We ran PBEsol on tetragonal FeCuAl (space group P4/nmm) and found that its min. optical phonon freq. at Γ (imag. as negative) is 134.6 1/cm. When rhombohedral indium sulphide (space group R3̄c) is calculated with PET-OMat-S+D3(BJ) (machine-learned potential), the total-energy difference E − E_C2/m is -10.44 meV atom⁻¹. When Ti3Pd5 (space group P4/mmm) (+3% biaxial strain in the (001) plane, other dimensions held) is calculated with MACE-MPA-0 (machine-learned potential), the energy relative to the unstrained structure is 27.54 meV atom⁻¹ and the ⟨σ∥⟩ (tension positive) is 8.740 GPa. We ran r2SCAN on tetragonal Ni₂PtPd (space group P4/mmm) and found that its formation energy is -0.05 eV/atom. We ran HSEsol on monoclinic LaY₃Ni₄ (space group Cm) and found that its calculated Eg is 0.00 eV. When CaPbSeO6 (space group P312) is calculated with LDA, the electron effective mass is 0.37 m₀. We ran r2SCAN on orthorhombic IrNiSi₂ (space group Pmm2) and found that its intrinsic resistivity at 300 K is 26.3 uOhm cm. We ran PBEsol on trigonal BeZn₂Se₃ (space group P3m1) and found that its calculated Eg is 1.83 eV.